Computed values

Compound; Space group; System; Theory; Result
SrAuSi3; I4mm, No. 107; neutral V(Sr), 25-atom cell; RPBE; density of states within about 0.4 eV of the Fermi energy 0.330 states/eV per atom
Zr2FeB2; P4/mbm; C substituting for B, 25% C; PBE; "density of states within about 0.4 eV of the Fermi energy 0.492 states/eV per atom; spin polarization near the Fermi level 32.99 %; total magnetization of the cell 1.188 Bohr magnetons; largest local spin magnetic moment μ_spin 0.840 Bohr magnetons"